Formula	Theory	Remark	Result
cubic SrTiO<sub>3</sub> (100)/ReO3-type ScF<sub>3</sub> (100) heterointerface	r2SCAN+rVV10 with HSE06 band edges	-	barrier height for holes going from SrTiO<sub>3</sub> to ScF<sub>3</sub> 3.45 eV; barrier height for electrons going from ScF<sub>3</sub> to SrTiO<sub>3</sub> -2.01 eV
monolayer WSSe (S side down) on Rh(111)	r2SCAN+rVV10 with HSE06 band edges	this method failed a lab check: a barrier's change between two contacts, against spectra	electron barrier height 0.800 eV; hole barrier height 1.13 eV
La<sub>3</sub>Hf in contact with HfO<sub>2</sub>	r2SCAN with HSE06 band edges	a learned potential made the glass; doubtful	hole barrier height 4.54 eV
Zn/CdS (0001)	r2SCAN with HSE06 band edges	this method failed a lab check: a barrier's change between two contacts on one III–V crystal; this method failed a lab check: a barrier's change between two nitrides or other such compounds on Si or Ge	electron barrier height 0.156 eV; hole barrier height 2.01 eV
hexagonal AuSn (0001) on a hexagonal Nb<sub>5</sub>N<sub>6</sub> (0001) substrate	r2SCAN+rVV10	-	work of separation 1.85 J m⁻²; minimum atom–atom distance between film and substrate 2.80 Å; work function difference (AuSn minus Nb<sub>5</sub>N<sub>6</sub>) 0.877 eV
orthorhombic BaPd (010) contact on cubic RuSi (110)	r2SCAN+rVV10 with HSE06 band edges	this method failed a lab check: a barrier's change between two metals on one substrate	electron barrier height 0.448 eV; hole barrier height 0.249 eV
R-3m NaYS2(10-14) on F-43m GaP(110)	r2SCAN+rVV10 with HSE06 band edges	-	barrier height for holes going from NaYS<sub>2</sub> to GaP -1.24 eV; barrier height for electrons going from GaP to NaYS<sub>2</sub> -0.270 eV
P63/mmc Hf(10-10) on Pmn21 Cu2CdSiSe4(110)	r2SCAN+rVV10	-	minimum atom–atom distance between film and substrate 2.58 Å; dipole-induced potential shift at the interface -0.456 eV